RuAl (Pm-3m), interstitial C next to a vacancy of Ru | PBEsol + defect scattering theory (remark: not checked against measurements) | residual resistivity per atomic percent in the dilute limit 9.46 μΩ cm per at.%
AuAl (#11), O at a vacancy of Au near Au on Al's site, replacing one 2e Al atom whose nearest neighbor is Au at 2.61 Å, cell with β = 92° | r2SCAN + defect scattering theory (remark: not checked against measurements; less reliable, as a host atom has left its site; may depend on the cell's size) | isotropic average of the dilute-limit defect resistivity per at.% 30.4 μΩ cm per at.% | Δρ0,a/c in the dilute limit 44.8 μΩ cm per at.% | b-axis residual resistivity per atomic percent in the dilute limit 28.2 μΩ cm per at.% | out-of-plane (c-axis) residual resistivity per at.%, dilute limit 18.2 μΩ cm per at.%
Al₂Ti (#65), interstitial C atom complexed with a missing Al atom, vacancy on the 2d Al site, in a hole beside the vacant site, with the a axis shorter than b | PBEsol + defect scattering theory (remark: not checked against measurements; probably only metastable against splitting into two defects) | isotropic average of the dilute-limit defect resistivity per at.% 16.4 μΩ cm per at.%
Cu3Al (Pmmn), interstitial O next to a vacancy of Al, with the a axis shorter than b | PBEsol + defect scattering theory (remark: not checked against measurements; only metastable, as the same atoms are lower as a pair) | isotropic average of the dilute-limit defect resistivity per at.% 15.1 μΩ cm per at.%
TiSi2 (Fddd), added S atom, having taken the site of one Si, which it pushed off, with a the shortest axis and c the longest | PBEsol + defect scattering theory (remark: not checked against measurements; less reliable, as a host atom has left its site) | isotropic average of the dilute-limit defect resistivity per at.% 14.7 μΩ cm per at.%
Al₃Nb (#139), interstitial O atom complexed with a missing Nb atom, D0_22 structure | RPBE + defect scattering theory (remark: not checked against measurements; only the initial slope, as a whole at.% may add far less) | isotropic average of the dilute-limit defect resistivity per at.% 102 μΩ cm per at.%